Simulation summary

W3Mo2Ru3 in Pm, monoclinic, external pressure of 10 GPa by TM => DOS within ~0.2 eV of EF 0.964 states/eV per atom
rock-salt TaC, uniaxial strain ∥ [110]: +1.6% by LDA => DOS within ~0.2 eV of EF 0.317 states/eV per atom, mean Fermi velocity ⟨vF⟩ 9.399 10⁵ m/s
Ge3Si4C3 in R3m, rhombohedral by PBEsol (remark: doubtful) => DOS within ~0.2 eV of EF 0.172 states/eV per atom
Rh4CuAl5 in P4/mmm, tetragonal, -2.4% equibiaxial strain in (001) by LAK (remark: doubtful) => DOS within ~0.2 eV of EF 0.230 states/eV per atom
Zr3Ir2PdAl3 in P-62m, hexagonal, constrained to the Zr3Co2PdAl3 lattice by r2SCAN => DOS within ~0.2 eV of EF 0.363 states/eV per atom
δ-AuSn in P63/mmc, +0.75% uniaxial strain along [0001] by PBEsol+D3(BJ)+SOC => DOS within ~0.2 eV of EF 0.351 states/eV per atom, mean Fermi velocity ⟨vF⟩ 10.70 10⁵ m/s
CTe2 in Cmce, orthorhombic, external pressure of 2 GPa by SCAN => DOS within ~0.2 eV of EF 0.067 states/eV per atom
Cu2O in Fm-3m, cubic by r2SCAN => DOS within ~0.2 eV of EF 1.328 states/eV per atom, mean Fermi velocity ⟨vF⟩ 1.080 10⁵ m/s
VSSe in P63mc, hexagonal by r2SCAN (remark: not the ground state; doubtful) => DOS within ~0.2 eV of EF 0.813 states/eV per atom
Sc3NiZn2 in P-3m1, trigonal, constrained to the Sc3PtZn2 lattice by r2SCAN => DOS within ~0.2 eV of EF 0.665 states/eV per atom
RuNb3CrN5 in Imm2 by SCAN+rVV10 => DOS within ~0.2 eV of EF 0.375 states/eV per atom, near-EF spin polarization 13.45 %, largest local spin magnetic moment μ_spin 2.790 μB
Sc5AsBi4 in Immm, orthorhombic by PBEsol => DOS within ~0.2 eV of EF 0.228 states/eV per atom